| formula | space group | case | functional | remark | surface energy [J/m2] | expt. |
|---|---|---|---|---|---|---|
| orthorhombic lithium metagermanate | Cmc2_1, no. 36 | (1 1 0)-oriented surface, film thickness 9.5 Å | rigid-ion Morse (force field) | - | 0.86 | - |
| corundum-type In2O3 | R-3c | (10-11) surface, 9.1 Å film | DFT (PBEsol) | - | 1.54 | - |
| monoclinic zirconium titanium silicide (ZrTiSi4) | P2_1/m, no. 11 | (0 1 0)-oriented surface, film thickness 7.3 Å | optB88-vdW | doubtful: it includes the strain energy of another functional's geometry | 1.66 | - |
| monoclinic Ir-Cu-Al compound IrCu5Al4 | C2/m, no. 12 | (0 1 0)-oriented surface, film thickness 8.0 Å | DFT (r2SCAN) | doubtful: it includes the strain energy of another functional's geometry | 1.49 | - |
| orthorhombic tungsten molybdenum silicide (W2MoSi6) | Fmmm, no. 69 | (0 1 0)-oriented surface, film thickness 11.8 Å | DFT (PBE) | - | 2.44 | - |
| orthorhombic barium selenate | Pnma, no. 62 | (1 0 0)-oriented surface, film thickness 13.7 Å | DFT (PBE) | - | 0.44 | - |
| hexagonal zinc telluride | P6_3mc, no. 186 | (10-10)-oriented surface, film thickness 7.5 Å | RPBE+D3 | doubtful: it includes the strain energy of another functional's geometry | 0.31 | ZnTe (F-43m): surface energy 0.56 J/m² ((110) face, fracture energy, fracture experiments) |
| Hg2SSe | P3m1 | (11-20) surface, 8.5 Å film | PET-OMAD-S (machine-learned potential) | - | 0.15 | - |
| Zr2Fe | I4/mcm | (101) surface, 10.4 Å film | DFT (PBEsol) | - | 2.04 | - |
| orthorhombic lithium silver aluminum nitride (Li2AgAlN2) | Pmn2_1, no. 31 | (1 0 0)-oriented surface, film thickness 8.0 Å | PET-OMat-S (machine-learned potential) | doubtful: the cells may differ in a second way, such as a distortion that only some of them made, so their differences needn't come from the stated change | 0.65 | - |
| Zn5S4Se | Cm | (010) surface, 5.7 Å film | PET-OMAD-S (machine-learned potential) | - | 0.51 | - |
| Ge | P63/mmc | (0001) surface, 5.0 Å film | WC | doubtful: it includes the strain energy of another functional's geometry | 0.34 | Ge (Fd-3m): surface energy 1.06 J/m² ({111} implied) |
| rammelsbergite (nickel diarsenide) | - | (1 0 0)-oriented surface, film thickness 11.7 Å | DFT-LDA | - | 1.62 | - |
| Ga5AlN6 | P31m | (10-10) surface, 4.8 Å film | PBEsol+D3(BJ) | doubtful: it includes the strain energy of another functional's geometry | 2.44 | - |
| Sc4InN5 | C2/m | (100) surface, 18.4 Å film | DFT-LDA | doubtful: it includes the strain energy of another functional's geometry | 3.47 | - |
| TaSiC2 | R3m | (11-20) surface, 6.4 Å film | SevenNet-l3i5 (machine-learned potential) | - | 1.82 | - |
| trigonal Ni-Ag-Cu compound NiAgCu2 | P-3m1, no. 164 | (10-10)-oriented surface, film thickness 4.6 Å | DFT-LDA | doubtful: it includes the strain energy of another functional's geometry | 1.77 | - |
| NiCu4Al5 | Cm | (010) surface, 4.1 Å film | DFT (r2SCAN) | - | 1.54 | - |
| tetragonal zirconium silicon selenide | P4/nmm, no. 129 | (1 0 0)-oriented surface, film thickness 9.0 Å | DFT (PBE) | doubtful: it includes the strain energy of another functional's geometry | 1.56 | - |
| zinc-blende AlAs | F-43m | (110) surface, 10.0 Å film | r²SCAN+D3(BJ) | doubtful: it includes the strain energy of another functional's geometry | 1.01 | - |
| orthorhombic Si2CN4 | Aea2, no. 41 | (1 0 0)-oriented surface, film thickness 8.3 Å | PBE+D3 | doubtful: it includes the strain energy of another functional's geometry | 1.32 | - |
| Cu2Al3 | P-3m1 | (10-10) surface, 10.8 Å film | DFT (PBE) | - | 1.37 | - |
| trigonal Ge5SiC2 | P3m1, no. 156 | (11-20)-oriented surface, film thickness 9.0 Å | DFT (PBE) | doubtful: it includes the strain energy of another functional's geometry | 0.49 | - |
| orthorhombic NbWGeSi3 | Amm2, no. 38 | (0 1 0)-oriented surface, film thickness 9.2 Å | optB88-vdW | doubtful: it includes the strain energy of another functional's geometry | 2.08 | - |